DFT results

Formula	Space group	Theory	Remark	Computed onset above band gap [eV]	Onset of direct absorption at 10 per μm [eV]	Direct absorption at 589 nm [per μm]	Efficiency of an ideal solar cell 0.5 μm thick by direct absorption [%]
Nd3IrO7	P2_1/c, No. 14	r2SCAN shifted to the HSE06 gap	4f levels left out	0.06	2.01	9.0	23.1
Sr11InSb9	Iba2, No. 45	r2SCAN+rVV10 shifted to the HSE06 gap	-	0.16	1.75	23	27.4
EuRuO4	Pbcn, No. 60	r2SCAN shifted to the HSE06 gap	-	0.00	2.52	0.00	12.2
Rb2Na2BaSb2	R-3m	r2SCAN+rVV10 shifted to the HSE06 gap	-	0.16	1.89	16	27.9
Cs2RbAg3P2	R-3m, No. 166	r2SCAN+rVV10 shifted to the HSE06 gap	-	0.19	2.58	0.00	15.5
Rb3PuSb2Te6	C2/m	r2SCAN+rVV10 shifted to the HSE06 gap	-	0.23	2.71	0.69	18.3
Rh3TlSnS2	R-3m, No. 166	r2SCAN shifted to the HSE06 gap with spin–orbit coupling	-	0.22	0.77	63	2.4
Tl2MoBr4Cl2	C2/m, No. 12	r2SCAN+U+rVV10 shifted to the HSE06 gap	-	0.76	2.06	12	14.0
In3SnBr5	P2_12_12_1, No. 19	r2SCAN+rVV10 shifted to the HSE06 gap	-	0.13	2.92	0.00	7.2
Sr4BiTe2Br	I4/mmm, No. 139	r2SCAN shifted to the HSE06 gap with spin–orbit coupling	-	0.20	2.32	7.4	28.1
RaP3	C2/m, No. 12	r2SCAN+rVV10 shifted to the HSE06 gap	-	0.62	2.26	5.7	20.9
Rb2CeCuCl8	P-1, No. 2	r2SCAN+rVV10 shifted to the HSE06 gap	-	0.12	2.70	0.00	9.8
MnTcO4F	C2/m, No. 12	r2SCAN+U shifted to the HSE06 gap	-	0.00	2.85	0.00	16.6
Np2PuO6	Immm	r2SCAN shifted to the HSE06 gap	-	0.05	2.33	0.00	15.8
SrCaMgSbAs	Cmc21	r2SCAN+rVV10 shifted to the HSE06 gap	-	0.77	2.61	1.5	15.0
Rb2NiOsO6	P-3m1	r2SCAN+U shifted to the HSE06 gap	-	0.27	2.34	0.74	17.5
BiIn3Te6	P2_1/m, No. 11	r2SCAN+rVV10 shifted to the HSE06 gap	-	0.43	1.00	45	2.3
YGaSe2	R-3m, No. 166	r2SCAN+rVV10 shifted to the HSE06 gap	-	1.43	3.05	0.18	5.0
K2ZrSe3	Cmcm	r2SCAN+rVV10 shifted to the HSE06 gap	-	0.06	2.31	2.6	22.0
NaLiRuF6	C2/c, No. 15	r2SCAN shifted to the HSE06 gap	-	0.02	6.12	0.00	3.9
alpha-bismuth monoiodide	C2/m, No. 12	r2SCAN+rVV10 shifted to the HSE06 gap	-	0.11	1.99	12	28.1
PuIClF	R3m, No. 160	r2SCAN+rVV10 shifted to the HSE06 gap	-	0.06	5.48	0.00	6.4
Fe2TiV3(PO4)6	P1, No. 1	r2SCAN+U shifted to the HSE06 gap	-	0.01	1.63	2.6	20.4
Cs3MnZr7Cl20	R-3c, No. 167	r2SCAN+rVV10 shifted to the HSE06 gap	-	0.64	3.39	0.22	9.4
K3Nd3US8	R-3m, No. 166	r2SCAN+rVV10 shifted to the HSE06 gap	4f levels left out	0.22	4.61	0.00	5.3
BaVMoO6	C2, No. 5	r2SCAN+U shifted to the HSE06 gap	-	0.14	2.68	0.00	9.0
Bi6IrO12	R-3	r2SCAN shifted to the HSE06 gap	-	0.09	1.60	13	28.9
YPSe3S	P-1, No. 2	r2SCAN+rVV10 shifted to the HSE06 gap	-	0.25	3.18	0.00	10.1
KZnNpO5	C2/c	r2SCAN shifted to the HSE06 gap with spin–orbit coupling	-	0.12	3.75	0.00	9.6
Na3Sm2SbTe6	C2/m, No. 12	r2SCAN+rVV10 shifted to the HSE06 gap	4f levels left out	0.15	2.42	0.00	14.2
Cs2LiBi	Cmcm, No. 63	r2SCAN+rVV10 shifted to the HSE06 gap	-	0.34	2.07	13	23.0
Ga2AlAsTe3	Cm, No. 8	r2SCAN+rVV10 shifted to the HSE06 gap	-	0.65	2.44	4.3	18.8